1. chalcopyrite InAgTe2: r²SCAN formation energy -0.38 eV/atom; vs expt.: formation enthalpy -123 kJ/mol, or -0.3187 eV/atom
2. CaCd2Ga2N4 (calcium cadmium gallium nitride) in Cm: r²SCAN formation energy -0.26 eV/atom
3. Cu2In2SnSb (copper indium tin antimonide) in P-4m2: MACE-MPA-0 (machine-learned potential) formation energy 0.02 eV/atom
4. YScB4 (yttrium scandium boride) in P6/mmm: HSE06 formation energy -0.76 eV/atom
5. Al2BaSiSe6 in P1: LDA formation energy -1.02 eV/atom
6. RbCdPO4 in I-4: MACE-MPA-0+D3(BJ) (machine-learned potential) formation energy -2.15 eV/atom
7. LiHfPtIn in F-43m: HSE06 formation energy -0.88 eV/atom
8. VWC (vanadium tungsten carbide) in P31m: PET-OMAD-S (machine-learned potential) formation energy -0.35 eV/atom
9. Al3Ga2As3Sb2 in Imm2: PBEsol formation energy -0.24 eV/atom
10. TiV2TaC4 in R3m: SOGGA11 formation energy -0.84 eV/atom
11. NbB2 (niobium boride) in P63/mmc: rSCAN (remark: doubtful: it includes the strain energy of another functional's geometry) formation energy -0.70 eV/atom; vs expt.: NbB2 (P6/mmm): formation enthalpy -60 kcal/mol, or -0.867 eV/atom (298 K)
12. NbVCu2Ge4 (niobium vanadium copper germanide) in P4mm: PET-OMAD-S (machine-learned potential) formation energy -0.26 eV/atom
13. AlSc3AsS3 in Immm: r²SCAN formation energy -1.62 eV/atom
14. Ca2RbCsAsSb in P4mm: PET-OMAD-S (machine-learned potential) formation energy -0.84 eV/atom
15. AuCuIn2O4 (gold copper indium oxide) in P-6m2: PBEsol formation energy -1.11 eV/atom
16. Cd6MgSeTe6 in R3m: HSE06 formation energy -0.69 eV/atom